Crystal & Symmetry & Case & Theory & Remark & Result \\
\hline
RbZnCrF6 & P312 & - & PBEsol+SOC & - & largest atomic spin magnetic moment 2.800 Bohr magnetons; maximum magnitude of the site-projected orbital moment 0.037 Bohr magnetons \\
Ti$_6$TaAl$_5$ & #10 & - & WC & doubtful: it includes the strain energy of another functional's geometry & formation energy per atom -0.35 eV per atom \\
Cs$_2$NiH$_4$ & #139 & - & r2SCAN meta-GGA & doubtful: it includes the strain energy of another functional's geometry & formation energy per atom -0.25 eV per atom \\
FeNi3Ag & Cmcm & - & HISS & - & magnetization M 1.11 μB/atom \\
ordered InP$_{0.5}$Sb$_{0.5}$ & #26 & - & HSE06 hybrid DFT & - & formation energy per atom -0.24 eV per atom \\
Mg$_2$In$_3$ & #166 & -3% (11$\bar{2}$0) biaxial strain & GAM & - & N(E) within ~0.2 eV of E$_F$ 0.384 states/eV per atom \\
Pd$_2$AsTe$_3$ & #164 & - & rev-vdW-DF2 & - & computed bandgap 0.00 eV \\
Os$_3$Ge & #221 & same cell size and shape as Fe$_3$Ge & r2SCAN meta-GGA & - & N(E) within ~0.2 eV of E$_F$ 1.392 states/eV per atom; mean Fermi velocity ⟨v$_F$⟩ 3.453 10⁵ m/s \\
Li3PdGa2Al3 & P-62m & - & DFT (PBEsol) & - & incompressibility 71 GPa \\
MgSbSe$_2$I & #12 & - & DFT (PBEsol) & - & formation energy per atom -0.77 eV per atom \\
C10H15N3S8 & P1 & - & rVV10 & without LO-TO splitting & top zone-centre optical mode 3270 1/cm \\
Y2CuInO5 & P3m1 & - & TASK & - & computed bandgap 0.00 eV \\